PBEsol on rescaled r2SCAN geometries gives P trapped at a vacancy of N in ZrN (Fm-3m) (P next to 6 Zr, including the vacancy's formation, P taken from P2 gas, removed N referred to the pure element) (remark: not checked against measurements) an energy of solution ΔE<sub>sol</sub> (ZPE not included) of 2.30 eV and a solution energy E<sub>sol</sub> with r²SCAN ZPE of 2.37 eV.
G0W0@r2SCAN + r2SCAN+rVV10 relaxation energies predicts that ruthenium at an interstitial site in ordered GeSe<sub>0.25</sub>S<sub>0.75</sub> (P-1, no. 2) (an ordered alloy) (remark: a lower state may be missing; less sure for a partly filled d or f shell; a charge may not be stable; not converged with the cell's size; not checked against measurements) has a (2+/+) CTL above the VBM of 0.73 eV, a (+/0) CTL above the VBM of 0.86 eV, a (0/−) CTL above the VBM of 1.01 eV and a (−/2−) CTL above the VBM of 1.08 eV.
RPBE//rev-vdW-DF2 gives dissociation of adsorbed CH<sub>3</sub>Cl into CH<sub>3</sub>* and Cl* on Al-terminated Ni<sub>2</sub>Al<sub>3</sub>(10-11) (remark: not checked against measurements) an energy change of the surface reaction, each species adsorbed on its own of -2.59 eV.
harmonic transition-state theory on RPBE//rev-vdW-DF2 predicts that (CH<sub>3</sub>)<sub>3</sub>CNH<sub>2</sub>* → (CH<sub>3</sub>)<sub>3</sub>CNH* + H* on Mo(110) precovered with 10.7 NH/nm² (1.12 nm² cell) (remark: may be too fast, as any rise to the separated fragments isn't counted; the reactant is unbound in this method, so this means little) has a log₁₀ of the forward rate constant k<sub>f</sub> (s⁻¹) at 200 °C of 0.6, a log₁₀ of the forward rate constant k<sub>f</sub> (s⁻¹) at 300 °C of 2.8 and a log₁₀ of the forward rate constant k<sub>f</sub> (s⁻¹) at 400 °C of 4.4.
r2SCAN+rVV10 predicts that the short-circuited Rh/o-Hf<sub>0.5</sub>Zr<sub>0.5</sub>O<sub>2</sub>/Rh heterostructure (polar Pca2_1 phase, all layers (111)-oriented) (6 cation planes thick, ordered alloy, fcc Rh strained to fit the film, abrupt single-domain model, polarization counted from cubic fluorite, with 1/2 O removed for each outermost cation at its top interface, at the top electrode) (remark: this method missed its lab check; includes any change in the interface's bonding) has an electron barrier change ΔΦ<sub>n</sub> upon polarization switching (away from the electrode minus toward it) of -0.08 eV and an effective screening length of -0.011 Å.
harmonic transition-state theory on rev-vdW-DF2 gives the elementary step IrCl(CO)<sub>3</sub>* → Ir(CO)<sub>3</sub>* + Cl* on IrAl(110) (Al/Ir termination, C<sub>2</sub>H<sub>5</sub> precoverage 3.9 nm⁻²) (1.02 nm² cell) (remark: this method missed its lab check on clean surfaces' barriers; the saddle has no imaginary mode on a rigid slab; any barrier to entering the layer is left out; may be too fast, as any rise to the separated fragments isn't counted) a log10 of the reactive uptake coefficient at 300 °C, excluding site blocking by the layer of 0.0.
r2SCAN molecular dynamics gives one impact of a neutral 25 eV Ar atom on aminated monoclinic HfO<sub>2</sub> (001) carrying 3.8 μ-NH<sub>2</sub> per nm² plus 3.8 μ-OH per nm² (incident along the normal, aimed at a point 0.1 Å from the highest Hf atom, on a line that passes 1.90 Å from H 1.2 Å above the top and 1.82 Å from N 0.4 Å above the top, slab at 0 K) (remark: not checked against measurements; one trajectory, not a mean) a no. of slab bonds still broken at the end of 0.00.
r2SCAN molecular dynamics gives one impact of a neutral 5 eV H atom on amorphous Al<sub>2</sub>O<sub>3</sub> bearing F, in a rearranged configuration (incident along the normal, aimed at a point 0.1 Å from the highest Al atom, on a line that passes 0.84 Å from F 1.3 Å above the top and 0.10 Å from Al at the top, slab at 0 K, depths below the host's highest atom, negative above it) (remark: one trajectory, not a mean; a learned potential made the glass) a potential energy change at 0.3 fs of -0.01 eV, a potential energy change at 2.3 fs of 0.01 eV, a potential energy change at 4.4 fs of 0.22 eV, a potential energy change at 6.5 fs of 0.98 eV, a potential energy change at 9.1 fs of 2.09 eV and a potential energy change at 11.4 fs of 2.35 eV.
r2SCAN meta-GGA gives P on W's site in amorphous WN (mean over sites) (remark: not checked against measurements; a learned potential made the glass; only 1 site gave a value; sites were chosen for an easy hop of the host's atom) a dopant–vacancy pair binding energy, adjacent W vacancy, positive if attractive of -0.15 eV and a difference in vacancy-mediated diffusion activation energy from W self-diffusion, taken as barrier difference less vacancy binding energy of -1.35 eV.
rev-vdW-DF2 gives the band of the rock of CH3 bonded to N (mixed with the antisymmetric deformation of CH3 bonded to N; the highest in wavenumber of 3 such; one mode per cell) at the reacting site after the step Si-H* + Mo(NtBu)2(NMe2)2 → Si-Mo(NtBu)2(NMe2)* + HNMe2 on 2×1-reconstructed (100) face of silicon with one hydrogen atom chemisorbed on every dimer atom (1.2 nm² cell) (remark: not checked against measurements; the product may have lower forms) an IR intensity per cell from the dynamic dipole normal to the surface of 5.1 km/mol.
r2SCAN+rVV10 predicts that the band of the N-H stretch of hydrogen-bonded NH2 bonded to Al (one mode per cell) at the reacting site before the step N-H* + N-Hf(NH2)3* → (N)2Hf(NH2)2* + NH3 (earlier: HfCl4 binds at N-H and loses Cl as HCl, then NH3 replaces the grafted group's Cl with NH2, releasing HCl (three times)) on (10-10) face of AlN whose topmost Al atoms each carry one NH<sub>2</sub> and whose topmost N atoms each carry one H (0.9 nm² cell) has a harmonic vibrational frequency of 3390 cm^-1 and a harmonic frequency ω of the deuterated analog (D for H) of 2461 cm^-1.
HSE06 hybrid DFT predicts that a Si dangling bond (backed by three Si, a model of the Pb1 centre) with As in place of the Si near the interface of Si(001)/Si<sub>4</sub>O<sub>5</sub>N<sub>2</sub> system (1.1 Å into the Si from interface 2) (remark: one site in one model; not checked against measurements) has a passivation reaction energy (negative if exothermic) exchanging atoms with grey As and Si (Fermi level at mid-gap of Si) of -1.40 eV.
HSE06 ΔSCF predicts that a Si atom (bonded to 1 H at 1.60 Å, 1 O at 1.61 Å and 2 Si at 2.34 to 2.38 Å; bonded to the added H; 1.0 Å into the Si from the interface) at interstitial H (charge +1; 1.3 Å into the Si from the interface) in a stack of SiO<sub>2</sub>-covered Si(110) (remark: atoms' shifts narrowly missed their lab check; one small model of the interface; the frozen core made Si's shifts 12% too large in test molecules) has a Si 2p core-level shift (CLS) referenced to the same atom in the defect-free cell of 1.38 eV.
r2SCAN meta-GGA gives an In atom (neighbours O at 2.05, 2.11, 2.13, 2.13 and 2.64 Å; nearest metal In at 3.21 Å; 2.4 Å from the defect) at an O vacancy (charge +2; the missing O was bonded to 2 In, 1 Ga and 1 Zn; nearest metals In at 2.4 Å, In at 2.5 Å, Ga at 2.6 Å, Zn at 2.9 Å and Zn at 3.0 Å) in amorphous In-Ga-Zn oxide (In:Ga:Zn = 3:2:1) (remark: not checked against measurements; a learned potential made the glass; without the cell's charged background, about 0.2 eV higher per unit of positive charge; with the core hole its sign may differ) an In 1s BE shift (initial state only) vs. mean In BE of the defect-free film of 0.49 eV and a ΔE<sub>B</sub>(In 1s, initial state) with respect to the same site in the defect-free cell of 0.33 eV.
r2SCAN meta-GGA predicts that polar orthorhombic (Pca21) HfO<sub>2</sub> with La on 6.25% of the cation sites and compensating vacancies on 1.56% of the O sites ((001) film at 0% biaxial strain, one quasi-random Hf30La2O63 cell, uniform polarization reversal through the tetragonal structure) (remark: the same calculation in r2SCAN+rVV10 missed its lab check; the tetragonal structure is distorted; real films switch at far lower fields) has an intrinsic coercive field from the maximum slope of the switching path, forward of 15.2 MV/cm and an E<sub>c</sub>,int from the path's maximum slope, backward direction of 10.1 MV/cm.
HSE06 on r2SCAN geometries gives an O atom (bonded to 2 In and 2 Zn; 2.82 Å from the defect) at an O vacancy holding one H (charge -1; as H on metal; the missing O was bonded to 3 In; nearest metals In at 2.1 Å, In at 2.2 Å, In at 2.3 Å, Zn at 3.1 Å and Zn at 3.2 Å) in indium zinc oxide (amorphous, 1 In per 1 Zn) (remark: such values missed their lab check; a learned potential made the glass; it may ionize in a larger cell; metals trap two of the electrons, and in HSE06 such forms are almost never as stable as charge +1) a ¹⁷O NMR quadrupolar coupling parameter C_Q of 2.15 MHz.
HSE06-D3(BJ)//r2SCAN+rVV10 gives the reaction PH3(g) + Cl* → PH2* + HCl(g) (exchange with a surface group; the molecule's H atom bonds to the surface group's Cl atom, and the rest of the molecule stays on the surface) at a surface Ga atom on otherwise clean GaAs(001)-c(4×4)α (a neighbouring As bears H, the dimer is the middle one of its block, 1.28 nm² cell) (remark: not checked against measurements) an E<sub>ads</sub> before reaction (negative = bound) of -0.94 eV, a ΔE<sub>rxn</sub> from the separated reactants to the separated products of 0.56 eV and a pre-desorption reaction energy, from separated reactants to adsorbed products of 0.67 eV.
ωB97M-V/SMD//B3LYP-D4 predicts that the aqueous reaction of the HF<sub>2</sub>⁻ ion with B(OH)<sub>2</sub>-OSi(OH)<sub>3</sub> (a model cluster for borosilicate glass) that breaks the B–O bond (no further explicit waters, etchant at 1 mol/L, associative path) (remark: this method missed its lab check; with so few waters the barrier may be far off) has a gas-phase electronic contribution to the activation free energy at 25 °C of 94.7 kJ/mol, a solvation contribution to the Gibbs free energy of activation (implicit solvent, 25 °C) of -31.1 kJ/mol, a contribution of the zero-point energy change to the free energy of activation at 25 °C of -6.1 kJ/mol, a ΔH‡_thermal (25 °C, excl. ZPE) of 1.2 kJ/mol and an entropy correction (-TΔS) to the Gibbs activation energy at 25 °C of -3.2 kJ/mol.
rev-vdW-DF2 predicts that the band of the symmetric Si-C stretch of CH3 bonded to Si (one mode per cell) at the reacting site after the step SiMe3* → SiMe2* + Me* (earlier: SiMe3(NMe2) dissociates at its bond to NMe2) on clean Ir(111) surface (1.0 nm² cell) (remark: the product may have lower forms) has an average length of the stretching bonds of 1.895 Å.
ωB97M-V/C-PCM//B3LYP-D4 gives the aqueous cleavage of the Si-C bond of SiH-CH2 at a corner of the cage Si4(CH2)6, whose other corners bear H (a cluster model of SiC) by acid hydrolysis with H3O⁺ (3 further explicit waters, etchant at 1 mol/L, dissociative path) (remark: this method missed its lab check; probably too high, as the hydronium must stay beside the bond) a Gibbs free energy barrier at 25 °C (largest rise from the reactants or any preceding minimum) of 174.9 kJ/mol and a lg(k/s⁻¹) per bond from Eyring theory at 25 °C and c(etchant) = 1 mol/L of -17.8.
DD-PBE0 on HSE06 geometries gives a calcium–scandium defect pair (Ca<sub>Ga</sub>–Sc<sub>Ga</sub>) in hexagonal gallium nitride (charge +1, spin 1, about Cs symmetry, nucleus: Sc with 4 N at 2.02 to 2.08 Å, part of the defect, 4.84 Å from the atom with the most spin) (remark: transition-metal guests' couplings missed their lab check) an isotropic ⁴⁵Sc hyperfine coupling constant A<sub>iso</sub> of -0.27 MHz and an axial ⁴⁵Sc HFC parameter b (A<sub>∥</sub> = A<sub>iso</sub> + 2b) of -0.10 MHz.
LAK on r2SCAN geometries gives a Ga atom (bonded to 4 O; 3.03 Å from the defect) at an O vacancy (charge 0; the missing O was bonded to 2 In and 1 Ga; nearest metals In at 1.6 Å, Ga at 1.8 Å, In at 2.7 Å, Ga at 3.0 Å and Ga at 3.3 Å) in amorphous In-Ga oxide (In:Ga = 1:2) (remark: such values missed their lab check; a learned potential made the glass) a C_Q(⁷¹Ga) of 24.2 MHz.
binary-encounter-Bethe (BEB) theory on G0W0 levels//ωB97X-D3(BJ) predicts that gaseous BBr (name: boron monobromide) (remark: not checked against measurements) has a peak position of the electron-impact ionization cross section of 62 eV.
G0W0@r2SCAN + r2SCAN relaxation energies predicts that gold at an interstitial site in zinc-blende gallium phosphide (remark: a lower state may be missing; spin-orbit coupling matters here, and is left out; less sure for a partly filled d or f shell; a charge may not be stable; not converged with the cell's size; not checked against measurements) has a (+/0) CTL above the VBM of 1.63 eV and a (0/−) CTL above the VBM of 1.63 eV.